Simulation summary

r2SCAN ΔSCF on r2SCAN+rVV10 geometries gives a surface Co atom (bonded to 9 Co, and to Hf of the adsorbate; 0.2 Å below the adsorbate-free surface's top heavy atom) beside intact adsorbed HfCl4 on adsorbate-free Co(0001) (coverage 1.19 per nm²) (remark: its lab check passed, but had no case like this; its calibration, in a metal, may not carry over; about the mean of a spin-split line) a Co 2p3/2 core-electron binding energy (CEBE) from E_F on a scale anchored to one measured line of 778.50 eV.